DFT results

At the PBE level, GaAl₃N₄ [No. 215] ((001) plane strained biaxially by +1.6%) (remark: doubtful: the result may have an error that comes from the set-up or the analysis) shows an electron effective mass of 0.35 electron masses.
At the PBE level, diamond (C) ((001) plane strained biaxially by -2%) shows an electron effective mass of 0.40 electron masses. Experiment gives unstrained C (diamond, Fd-3m) an electron mass of 0.386 m_e (single crystal, conductivity, time-resolved cyclotron resonance).
According to LDA, SbBN₂ [No. 146] (in the AlBN₂ lattice) has an electron effective mass of 0.72 electron masses.
According to TPSS, CdPbSTe [No. 160] has an electron effective mass of 0.18 electron masses.